DFT-HSE06 gives interstitial H at the Σ3 (111)[1-10] symmetric tilt grain boundary in diamond-cubic Si (charge +1, one solute atom per 1.16 nm²) (remark: not checked against measurements; no finite-size charge correction) an energy change on moving the solute from an interstitial site in bulk Si to the most stable segregation site of -0.07 eV.

optB88-vdW//rev-vdW-DF2 gives the reaction MoP(PF3)2* → MoP(PF3)* + PF3* on Mo/N-terminated β-Mo2N(001) (remark: the same calculation in rev-vdW-DF2 missed its lab check; the barrier may be too low, as DFT didn't follow the whole path) an activation energy (Ea) relative to the adsorbed reactant state of 1.10 eV.

DFT-r2SCAN predicts that a Ga atom (bonded to 4 O; 2.42 Å from the defect) at an O vacancy with two H 3.4 and 5.8 Å away (charge +2; as one H on metal and a hydroxyl; the missing O was bonded to 2 Ga and 1 Zn; the metals nearest to the vacant site are Ga at 1.7 Å, Ga at 2.0 Å, Zn at 2.2 Å, Ga at 3.3 Å and Zn at 3.4 Å) in amorphous Ga-Zn-O with Ga:Zn = 2:1 (remark: not checked against measurements; a learned potential made the glass; includes a lasting rearrangement of the glass; without the cell's charged background, about 0.2 eV higher per unit of positive charge; with the core hole its sign may differ) has an initial-state contribution to the Ga 1s binding energy shift from the average over Ga atoms in the defect-free film of 0.02 eV and an initial-state Ga 1s core-level shift (CLS) from the same atom's binding energy in the pristine structure of 0.06 eV.

HSE06 on r²SCAN geometries gives an In atom (with a share of the trapped electrons; neighbours O at 2.22, 2.27, 2.34 and 2.39 Å; H at 2.12 Å; nearest metal In at 2.84 Å; 1.73 Å from the defect) at an O vacancy holding one H (charge -1; as H on metal; the missing O was bonded to 2 In and 2 Zn; nearest metals In at 1.7 Å, Zn at 1.9 Å, In at 2.1 Å, Zn at 2.4 Å and Ga at 3.4 Å) in amorphous InGaZnO4 quenched at 3 K/ps (remark: such values missed their lab check, which had only other elements; a learned potential made the glass; it may ionize in a larger cell; metals trap two of the electrons, and in HSE06 such forms are almost never as stable as charge +1; the sign means little, as η is near 1) a ¹¹⁵In C_Q of -210 MHz and an EFG asymmetry parameter η of 0.91.

HSE06 at r²SCAN's lattice predicts that a nearest-neighbor O_i–Zr_Y pair in cubic yttria (charge -1, C1 symmetry, local vibrational mode: the 3rd highest of 3, mostly of atoms other than the defect's O) (remark: its lab check passed, but had no case like this; may lie within the host's longitudinal optical band) has a harmonic vibrational frequency of 628 cm⁻¹.

r²SCAN ΔSCF on r²SCAN+rVV10 geometries gives a surface Cu atom (bonded to 9 Cu, and to C and W of the adsorbate; 0.2 Å above the adsorbate-free surface's top heavy atom; one of 2 alike) beside the adsorbed product of the step W(CO)5* → W(CO)4* + CO* (earlier: W(CO)6 dissociates at its bond to CO) on pristine copper (111) substrate (coverage 1.14 per nm²) (remark: its lab check passed, but had no case like this; the product may have lower forms) a Cu 2p3/2 core-level binding energy (CLBE, Fermi-level reference, aligned to one measured peak) of 932.60 eV, a binding energy offset of the copper 2p3/2 photoemission peak from the substrate's own peak of -0.20 eV, an initial-state contribution to the substrate-referenced copper 2p3/2 binding-energy shift of -0.24 eV and a final-state component of the Cu 2p3/2 CLS (referenced to the substrate line) of 0.04 eV.

r²SCAN+rVV10 predicts that the ligand transfer F* + HCOOH → HCOO* + HF, which hands HCOO to a top La atom (originally bonded to 9 F) on LaF3(0001) (1.33 nm² cell) (remark: the saddle may be that of another motion) has a transition-state Bader charge of the reacting La atom of 2.38 e, a transition-state Bader charge of the reacting F atom of -0.77 e, a transition-state Bader charge of the reacting H atom of 0.72 e and a transition-state Bader charge of the reacting O atom of -1.27 e.

rev-vdW-DF2 gives the band of the Si-O stretch of OH bonded to Si (mixed with the motion of the slab's own bonds; the 3rd highest in wavenumber of 3 such; one mode per cell) at the reacting site after the step O-H* + HfCl4 → O-HfCl3* + HCl on amorphous SiO2 with a surface OH density of 4.1 nm⁻² (1.5 nm² cell) (remark: such values missed their lab check in r2SCAN+rVV10; one small patch, and a learned potential made the glass; the product may have lower forms) a harmonic frequency of 916 cm⁻¹.

DFT-r2SCAN gives decohesion between adjacent (110) planes in gold (Au) (Fm-3m, no. 225) (remark: this method missed its lab check; leaves out plastic flow and lattice trapping) a minimum Griffith mode-I fracture toughness over crack-front directions of 0.334 MPa m^0.5 and a highest mode-I Griffith critical stress intensity KG among all crack-front directions of 0.362 MPa m^0.5.

DFT-r2SCAN gives V_O+2F near the interface of a-SiO2 on a-InGaZnO4 (model 2) (6.6 Å into the amorphous InGaZnO4 from interface 1) (remark: one site in one model; a nearby site is lower; a lower state of another sort isn't counted; a lower structure may be missing; not checked against measurements) a binding energy (positive if bound) relative to 2 separate atoms of interstitial F 7.0 Å into the amorphous InGaZnO4, Fermi level at the VBM of amorphous InGaZnO4 of 3.63 eV.

rev-vdW-DF2 gives a single Sc-for-Ti substitution 4.6 Å deep in the Si/Ti-terminated C54-TiSi2(131) slab (axes a < b < c) (remark: this method missed its lab check on pure metals) a substitution energy E_sub (Sc on the Ti site, elemental solid reference states) of 0.64 eV.

PBEsol on HSE06 geometries gives a nearest-neighbor N_i–Y_Al pair in wurtzite aluminum nitride (charge +2, spin 1/2, about C1 symmetry, nucleus: Al with 4 N at 1.82 to 1.96 Å, 2.79 Å from the atom with the most spin) a ²⁷Al CQ of 18.0 MHz and a N↑ − N↓ in the atom's Voronoi cell of 0.029 electrons.

DD-r²SCAN gives the point defect Y_Zr in HZO (HfZrO4) (Pc, no. 7) (net spin 1 μB at charge 0 and 0 μB at charge -1) (remark: the same atoms are lower as another defect; from an extrapolated curve; such values missed their lab check) a Franck–Condon relaxation energy in charge state 0 after a vertical transition from charge state -1 of 1.09 eV and a Huang–Rhys factor for lattice relaxation after the charge-state change -1 → 0, evaluated in charge state 0 of 33.

rev-vdW-DF2//r²SCAN+rVV10 predicts that ZnEt2 adsorbed on a free monolayer of MoSe2 (coverage 0.66 per nm², intact) (remark: not checked against measurements) has an E_slab+ads − E_slab − E_ads,free of -0.45 eV.

LAK with a full core hole on r²SCAN geometries predicts that an O atom (neighbours Ga at 1.93 Å (which has 4 O), Zn at 2.09 Å (5 O), In at 2.15 Å (5 O), In at 2.18 Å (6 O)) in a-In–Ga–Zn–O with cation ratio In:Ga:Zn = 5:1:3 (defect-free, quenched sample 2, 1 eV broadening, energy scale calibrated to ZnO's measured peak) (remark: not checked against measurements; a learned potential made the glass) has a cross section at the 1st of 3 maxima in the O K-edge NEXAFS spectrum of 1.03 Mb, an oxygen K-edge photoabsorption cross section at peak 2 of 3 of 0.89 Mb and an O K-edge XAS peak height (absolute cross section, 3rd of 3 peaks) of 0.85 Mb.

r²SCAN+rVV10//rev-vdW-DF2 gives HI adsorbed on Mo(110) precovered with 1.8 CH2CHCHCH2 per nm² (1.12 nm² cell) (remark: the same calculation in rev-vdW-DF2 missed its lab check on clean surfaces; an adsorbed state may be short-lived; the layer has a lower arrangement that the search missed) a weakening of adsorption relative to the clean surface (positive if weaker) of 0.07 eV.

HSE06 on r²SCAN geometries predicts that a Ga atom (bonded to 4 O; 3.73 Å from the defect) at an O vacancy (charge +2; the missing O was bonded to 2 In and 2 Zn; nearest metals Zn at 2.2 Å, In at 2.5 Å, Zn at 2.6 Å, In at 2.7 Å and Zn at 3.6 Å) in amorphous In-Ga-Zn oxide (In:Ga:Zn = 3:1:1) (remark: such values missed their lab check; a learned potential made the glass) has a C_Q(⁷¹Ga) of 12.1 MHz.

DFT-PBEsol gives isolated P adatom on an h-BN monolayer (remark: the same calculation in r2SCAN+rVV10 missed its lab check on barriers; the search for paths was incomplete; a saddle lies slightly off the traced path; the saddle is unconfirmed; assumes that the spin changes freely along the path; functionals disagree on its spin) an adatom migration barrier for hopping in the most favourable direction of 0.192 eV.

DFT-HSE06 gives In on Ga's site next to a vacancy of Ga in wurtzite GaN (P63mc) (charge -1, spin 1, about Cs symmetry, nucleus: Ga with 4 N at 1.92 to 1.95 Å, 1.93 Å from the atom with the most spin, mean of 2 alike) (remark: the isotropic part lacks core polarization) an A_iso(⁶⁹Ga) of -48.3 MHz and a Ga-69 dipolar hyperfine constant A_dip (A∥ = A_iso + 2A_dip) of 1.77 MHz.

HSE06 ΔSCF predicts that an O atom (bonded to 4 Al at 1.81 to 2.04 Å; 4.4 Å from the defect's centre; 4.1 Å into the amorphous Al2O3 from the interface) at an O vacancy (charge +2; 3.1 Å into the amorphous Al2O3 from the interface) in a stack of amorphous HfO2 on amorphous Al2O3 (remark: atoms' shifts narrowly missed their lab check; one small model of the interface; atoms move off their sites; the defect has rebonded away from its first site) has an O 1s core-level shift (CLS) referenced to the same atom in the defect-free cell of 1.34 eV.

ωB97X-D3(BJ) gives the product adduct in the gas-phase ligand-exchange reaction of TiF4 with SiCl(CH3)3 to give TiClF3 and SiF(CH3)3 (singlet) a r_Ti–F (bond cleaved in the reaction) of 2.29 angstrom, a Mayer bond order of the Ti–F bond broken in the reaction of 0.20, a r_Si–Cl (bond cleaved in the reaction) of 3.71 angstrom, a Mayer bond order of the Si–Cl bond broken in the reaction of 0.00, a r_Ti–Cl (bond formed during the reaction) of 2.21 angstrom and a Mayer bond index of the Ti-Cl bond that the reaction creates of 1.03.

ωB97M-V//r²SCAN+rVV10 gives the ligand transfer F* + Si(CH3)3(NMe2) → NMe2* + SiF(CH3)3, which hands NMe2 to a top Si atom (originally bonded to 3 N and 1 F) on β-Si3N4(0001) with F and NH coverages of 6.0 and 6.0 nm⁻², respectively (1.50 nm² cell) (remark: r2SCAN+rVV10 missed its lab check on barriers) an intrinsic barrier from the adsorbed state of 2.11 eV, a relative energy of the transition state, with the separated reactants as zero of 1.55 eV, an activation energy of the reverse reaction, measured from the adsorbed products of 2.30 eV and an overall barrier height with desorption, max(Ej − Ei) for state j after state i of 2.11 eV.

HISS predicts that the point defect F_O in disilicon dinitride oxide (Si2N2O) (Cmc21, no. 36) (net spin 1 μB at charge 0 and 0 μB at charge -1, in a metastable form at charge -1) (remark: one charge is never the lowest (negative U); such values missed their lab check) has a PL FWHM (0 K, hole capture, initial charge -1) of 0.67 eV.

DFT-HSE06 predicts that the point defect V_Ga in zinc-blende gallium phosphide (net spin 3 μB at charge 0 and 2 μB at charge -1) (remark: the spin is unsure; such values missed their lab check) has a Franck–Condon relaxation energy in charge state 0 after a vertical transition from charge state -1 of 0.23 eV, a Huang–Rhys factor for lattice relaxation after the charge-state change -1 → 0, evaluated in charge state 0 of 15, an energy of the effective phonon mode at charge 0, 1D configuration coordinate for the 0/-1 transition of 14 meV, a Franck–Condon relaxation energy in charge state -1 after a vertical transition from charge state 0 of 0.29 eV, a Huang–Rhys factor for lattice relaxation after the charge-state change 0 → -1, evaluated in charge state -1 of 17 and an energy of the effective phonon mode at charge -1, 1D configuration coordinate for the 0/-1 transition of 16 meV.

HSE06 on r²SCAN geometries predicts that an In atom (bonded to 6 O; 2.75 Å from the defect) at interstitial H (charge +1; as a hydroxyl; nearest metals Zn at 2.2 Å, Zn at 2.5 Å, In at 2.7 Å, In at 2.8 Å and Zn at 2.8 Å) in amorphous In-Zn-O with In:Zn = 1:3 (remark: such values missed their lab check, which had only other elements; a learned potential made the glass) has a ¹¹⁵In C_Q of 120 MHz.

DFT-r2SCAN predicts that cleavage on the (111) plane of BeTe (F-43m) (cut between atomic planes 2.45 Å apart, with Be outermost on one side and Te on the other) has a maximum local magnetic moment at a rigid opening of 2.6 Å of 0.09 Bohr magnetons and a maximum local magnetic moment at a rigid opening of 3.6 Å of 0.12 Bohr magnetons.

DFT-r2SCAN gives PtAl2 (Fm-3m) (fluorite-type structure, in shear on (001) along [110], other stresses relaxed) (remark: not checked against measurements; in r2SCAN an instability sets in before the peak) an engineering shear strain γm corresponding to the stress maximum of 42 %.

DFT-r2SCAN gives vacancy-mediated La diffusion in osmium (Os) (P63/mmc, no. 194) (on Os's site, paired with a vacancy of Os) (remark: not checked against measurements) a migration barrier within the (001) plane of 4.19 eV and an Em (3D), upper bound of 4.29 eV.

RPBE//rev-vdW-DF2 predicts that the reaction CH3* + O* → CH2* + OH* on Ir(100) (remark: not checked against measurements) has a surface reaction energy ΔE, each adsorbate in its own cell of -0.43 eV.

r²SCAN-D4/SMD//B3LYP-D4 with no outer waters gives the aqueous conversion of [Mo(C6H4O2)(OH)2(H2O)2] (distorted octahedral, triplet, ligand bound by 2 phenolic O) to [MoO(C6H4O2)(H2O)2] (square pyramidal, singlet, ligand bound by 2 phenolic O) (balanced by liquid water; ligand, in any protonation state: catecholate) (remark: not checked against measurements) a ΔG°(25 °C) of 43.3 kJ/mol.

rev-vdW-DF2 gives the elementary step CCHCH2CHCCHCH2CO* + * → CCHCH2CHCCHCHCO* + H* on Pt(111) (remark: not checked against measurements) a surface reaction energy ΔE, each adsorbate in its own cell of -0.18 eV.

DFT-r2SCAN predicts that an O atom (bonded to 3 In and 1 Zn; 3.29 Å from the defect) at interstitial H (charge +1; as a hydroxyl; nearest metals In at 2.6 Å, In at 2.7 Å, In at 2.8 Å, In at 2.9 Å and In at 3.0 Å) in amorphous In-Zn oxide (In:Zn = 5:1) (remark: not checked against measurements; a learned potential made the glass; without the cell's charged background, about 0.2 eV higher per unit of positive charge; with the core hole its sign may differ) has an initial-state contribution to the O 1s binding energy shift from the average over O atoms in the defect-free film of 0.48 eV and an initial-state O 1s core-level shift (CLS) from the same atom's binding energy in the pristine structure of 0.09 eV.